Calculated properties

With r²SCAN+rVV10, we obtain for a loss peak (mostly the O-H stretch of weakly hydrogen-bonded OH bonded to Si) in the infrared difference spectrum (after less before, reacting groups only, field normal to the surface, 20 cm-1 line width) of the step O-H* + SiMe3Cl → O-SiMe2Cl* + CH4 on alpha-cristobalite SiO₂ (101) surface carrying 4.9 × 10¹⁴ single silanols/cm² (slab model with a cell area of 1.6 nm²) (remark: such values missed their lab check in r2SCAN+rVV10; the product may have lower forms) a harmonic wavenumber of 3692 cm-1. With DFT (PBEsol), we obtain for the band of the antisymmetric Si-N stretch of NH bonded to two Si (one mode per cell) at the reacting site after the step N-H* + SiMe2(NMe2)2 → N-SiMe(NMe2)2* + CH4 on β-Si₃N₄(0001) surface terminated with 6.0 NH₂ and 6.0 NH per nm² (slab model with a cell area of 1.5 nm²) (remark: such values missed their lab check in r2SCAN+rVV10; the product may have lower forms) a harmonic wavenumber of 912 cm-1.